According to r²SCAN+rVV10, the reaction O-H* + Sn(tBu)(NMe2)3 → O-Sn(tBu)(NMe2)2* + HNMe2 (first ligand exchange) on alpha-cristobalite SiO$_2$ (101) surface, single silanol coverage 4.9 /nm² (surface cell area 1.63 nm²) has a zero-point energy correction to the adsorption energy before reaction of 0.02 eV and a change in the reaction energy on including ZPE, for separated reactants going to separated products of 0.01 eV.